Simulation summary

crystal & symmetry & theory & 15 component of the elastic stiffness tensor in Voigt notation [GPa] \\
\hline
MnGeSe3 & R-3 & r²SCAN+rVV10 & 0.9 \\